Compound  Space group  Functional  Mean atomic volume [Å³/atom]
In3AlSbAs3  Cm  DFT-PBEsol  28.2